DFT results

At the BEEF-vdW level, a (100)-oriented HgCdSSe surface (#31) (film 4.2 angstroms in thickness) shows an ionization energy of 6.0 eV. At the HSEsol level, the (010) surface of Cd2HgZn2S5 (Cm) (6.0 Å film) shows an ionization energy of 6.5 eV. According to HSE06, a (100)-oriented CoBaTe₂O₈ surface (#12) (film 12.7 angstroms in thickness) has an ionization energy of 6.6 eV. According to HSE06, a 2D form of TlLaI has an ionization energy of 4.2 eV. According to PBEsol, the (10-10) surface of CsIBr₂ (cesium dibromoiodide) (#166) (film 7.4 angstroms in thickness) has an ionization energy of 5.9 eV. According to r²SCAN, a (11-20)-oriented Zn₂CdSe₃ surface (#156) (film 4.1 angstroms in thickness) has an ionization energy of 6.1 eV. At the PBEsol level, the (100) surface of AgSbS₂ (silver antimony sulfide) (#62) (film 15.4 angstroms in thickness) shows an ionization energy of 5.5 eV. At the PBEsol level, the (110) surface of Ba2CaFeO6 (Fm-3m) (5.8 Å film) shows an ionization energy of 4.5 eV. At the MS-PBEl level, a (010)-oriented Al₃GaN₂P₂ surface (#8) (film 6.9 angstroms in thickness) shows an ionization energy of 5.3 eV. According to PBEsol, a sheet of PdTeO3 (P21/m) (2 layers) has an ionization energy of 4.3 eV. According to TASK, the (11-20) surface of PdZnF6 (R-3) (12.5 Å film) has an ionization energy of 8.9 eV. At the PBEsol level, a (010)-oriented GaAuTe₃ surface (#2) (film 12.8 angstroms in thickness) shows an ionization energy of 4.6 eV. At the PBEsol level, a (11-20)-oriented KCs₂I₃ surface (#164) (film 5.2 angstroms in thickness) shows an ionization energy of 5.4 eV. According to r2SCAN+D3(BJ), a 2D form of Sn₃S₃Se₂Te (#8) (1L) (remark: doubtful) has an ionization energy of 5.9 eV. According to HSE06, a neutral Se antisite on the Pt site in a sheet of PtSnHfSe₆ (supercell size: 36 atoms) has an ionization energy of 6.4 eV. At the r²SCAN level, a (11-20)-oriented Pb₂K₂AsSb surface (#156) (film 6.6 angstroms in thickness) shows an ionization energy of 3.5 eV. At the PBEsol level, a (11-20)-oriented ZnCdMg₂Se₄ surface (#156) (film 6.3 angstroms in thickness) shows an ionization energy of 5.9 eV. At the rVV10 level, a sheet of Zr2TiS6 (C2/m) (1 layer) shows an ionization energy of 6.4 eV. According to HISS, a (11-20)-oriented SnPb₂STe₂ surface (#156) (film 11.0 angstroms in thickness) has an ionization energy of 5.0 eV. At the HSE06 level, the (110) surface of MgHgSe2 (I-42d) (4.2 Å film) shows an ionization energy of 6.4 eV. According to TM, the (010) surface of MgCdSeTe (Cc) (17.6 Å film) has an ionization energy of 5.8 eV. At the HSE06 level, the (11-20) surface of AgInSe₂ (silver indium selenide) (#160) (film 4.3 angstroms in thickness) (remark: doubtful: this k-mesh is coarse for a metal) shows an ionization energy of 6.4 eV. According to HSE06, a (100)-oriented SnHgK₂Se₄ surface (#121) (film 12.0 angstroms in thickness) has an ionization energy of 6.2 eV. At the PBEsol level, a (100)-oriented Hg₂Cd₃S₃Se₂ surface (#5) (film 9.4 angstroms in thickness) shows an ionization energy of 5.8 eV. At the r2SCAN+D3(BJ)-ATM level, a (11-20)-oriented LuLiTe₂ surface (#164) (film 4.2 angstroms in thickness) shows an ionization energy of 6.0 eV. According to r²SCAN, the (010) surface of Rb2SrSn2Se4 (C2/m) (8.4 Å film) has an ionization energy of 4.3 eV. At the r²SCAN level, a (001)-oriented BiAuBaSe₃ surface (#11) (film 9.1 angstroms in thickness) shows an ionization energy of 5.3 eV. At the HSE12 level, the (11-20) surface of CsRbPtC2 (P3m1) (11.0 Å film) shows an ionization energy of 2.5 eV. According to revTPSS, a (010)-oriented orthorhombic KCNS surface (film 13.1 angstroms in thickness) has an ionization energy of 6.0 eV. According to PBEsol, a neutral C-on-N antisite (site 2 of 2) in a sheet of ZnB2C8N8 (19-atom cell) (remark: doubtful) has an ionization energy of 9.4 eV. At the BEEF-vdW level, the (11-20) surface of CaLaAsSe (R3m) (6.4 Å film) shows an ionization energy of 3.8 eV. According to EV93, a 2D form of Sn₄ZrS₁₀ (#12) (1L) has an ionization energy of 6.4 eV.